Calculated properties

- GaAl$_{3}$Cu$_{4}$Te$_{8}$ (space group C2): HSE (remark: doubtful: it includes the strain energy of another functional's geometry) energy relative to the composition-weighted average of CuGaTe$_{2}$ and CuAlTe$_{2}$ in their I-42d forms 0.263 meV/atom
- TiTaRu2 (space group Cmmm), Fe substituting for Ru (site 1 of 2), 1 in 12: HISS mean density of states in a window of roughly ±0.4 eV centred on E$_{F}$ 0.297 states/eV per atom, spin polarization ratio near the Fermi energy 1.73 %, cell spin magnetic moment 2.179 μ_B, largest atomic spin magnetic moment 2.643 μ_B
- MgCa$_{2}$O$_{3}$(11-20) surface (space group P-3m1), t$_{film}$ = 4.9 Å: r2SCAN+D3(BJ) CBM depth below vacuum 1.64 eV
- Cu$_{2}$YLiP$_{2}$ (space group P-3m1): PET-OMAD-S (machine-learned potential) formation energy per atom -0.86 eV/atom
- RuTiK$_{2}$O$_{6}$ (space group Fm-3m), neutral vacant potassium site, 40-site supercell, all Δμ = 0 relative to the elemental phases: GGA-PBEsol energy of formation 3.79 eV
- tarbuttite (HZn$_{2}$PO$_{5}$): HSE06@PBE calculated widest gap in the density of states around E$_{F}$ 5.375 eV, calculated highest occupied to lowest unoccupied eigenvalue gap 5.375 eV
- In2Al3PAs4 (space group Cm), (010) surface, 4.1 Å film: HSE ionization potential 5.98 eV
- NiSrGe$_{3}$ (space group I4mm): PET-OMat-S (machine-learned potential) V/N 19.5 Å^3/atom
- 1T-ZrTe$_{2}$, gallium atom occupying a zirconium lattice site, 11.1% Ga substitution: rev-vdW-DF2 mean density of states in a window of roughly ±0.4 eV centred on E$_{F}$ 0.385 states/eV per atom
- CuNiYLa (space group Amm2): r²SCAN (remark: doubtful) average Fermi velocity 3.203 10⁵ m/s
- HgCd$_{2}$SSe$_{2}$(110) surface (space group Cmc2$_{1}$), t$_{film}$ = 12.8 Å: HISS+SOC calculated direct band gap 2.150 eV
- Al$_{4}$CuNi$_{2}$(11-20) surface (space group R3m), t$_{film}$ = 5.5 Å: EAM (force field) surface energy 1.32 J m⁻²
- Ni$_{3}$CoZr$_{4}$Si$_{4}$ (space group Pm): r²SCAN calculated E$_{gap}$ 0.00 eV
- Hf3TiC2N2 (space group P4/mmm), neutral Ti vacancy, 32-atom cell, from the pure elements: PET-OMat-S (machine-learned potential) energy of formation 3.60 eV
- In$_{3}$Zr$_{5}$ (space group P6$_{3}$/mcm), neutral indium-on-zirconium antisite defect (8-fold site), 32-atom simulation cell: HSE mean density of states in a window of roughly ±0.4 eV centred on E$_{F}$ 0.702 states/eV per atom
- Hf$_{2}$ZrSe$_{6}$ (space group P-31m): rMS-RPBEl effective mass of electrons 0.47 m_e